Calculated properties

vacancy-compensated Mn-doped Pca2₁ Hf₀.₅Zr₀.₅O₂, Mn on 6.25% of cation sites and vacancies on 3.12% of O sites, stress-free, one quasi-random Hf15Zr15Mn2O62 cell by r2SCAN+rVV10 → effective coordination number of Mn 5.4, mean bond length of Mn 2.163 Å, effective coordination number of Hf 6.6, mean bond length of Hf 2.124 Å, effective coordination number of Zr 6.6, mean bond length of Zr 2.139 Å